{"formula": "CoNiGe₂ (cobalt nickel germanide)", "sg": "Pmn2₁", "case": "neutral Co vacancy (VCo), 32-atom cell", "xc": "PBE", "density of states within about 0.4 eV of the Fermi level [states/eV per atom]": 0.428}